aqueous cleavage of the Si-O bond of Si(CH3)3-OSi(OH)3 (a cluster model of a silylated oxide or low-k film) by HF with acetic acid, 3 additional explicit water molecules, 1 M preassociated etchant, associative pathway / LC-ωPBE-D3(BJ)/SMD//B3LYP-D4 (remark: this method missed its lab check) / free energy of activation ΔG_act (25 °C, max. rise from reactants or any prior minimum): 94.2 kJ/mol / lg(k/s⁻¹) per bond from Eyring theory at 25 °C and c(preassociated etchant) = 1 mol/L: -3.7
NH3-mediated In–O bond hydrolysis in In(OH)2(H2O)–OIn(OH)2(H2O) (In2O3 cluster model) in water, with 3 extra water molecules treated explicitly, 1 mol L⁻¹ etchant, via hydrolysis / r²SCAN-D4/SMD//B3LYP-D4 (remark: this method missed its lab check; the metal has fewer neighbors than in many solids, so may react far more easily than its film; the metal may hold too few waters; ωB97M-V's barriers on metals are below measured ones; forms with a further bridge, which can be much lower, were left out) / free energy of activation ΔG_act (25 °C, max. rise from reactants or any prior minimum): 38.8 kJ/mol / log10 k (Eyring, per bond, k in s⁻¹, 25 °C, 1 M etchant): 6.0
the aqueous oxidation of the Si-H bond of SiH3-H by H2O2, 3 further explicit waters, etchant at 1 mol/L, one-step oxidation / ωB97M-V/SMD//B3LYP-D4 (remark: this method missed its lab check) / free energy of activation ΔG_act (25 °C, max. rise from reactants or any prior minimum): 141.4 kJ/mol / log10 k (Eyring, per bond, k in s⁻¹, 25 °C, 1 M etchant): -12.0 / log10 of the bimolecular Eyring rate constant per bond (L mol⁻¹ s⁻¹, 25 °C, dilute limit): -12.0
the aqueous cleavage of the Si-H bond of SiF3-H by OH⁻, 3 further explicit waters, etchant at 1 mol/L, associative path / ωB97M-V/C-PCM//B3LYP-D4 (remark: this method missed its lab check) / free energy of activation ΔG_act (25 °C, max. rise from reactants or any prior minimum): 109.4 kJ/mol / log10 k (Eyring, per bond, k in s⁻¹, 25 °C, 1 M etchant): -6.4